Simulation summary

- rhombohedral SnTiPb2O6 (R3m, No. 160): HSE06 computed band gap 4.05 eV
- trigonal ZnCdTe2(11-20) (P3m1, No. 156), d_slab = 6.8 Å: HSE06@PBE computed band gap 2.58 eV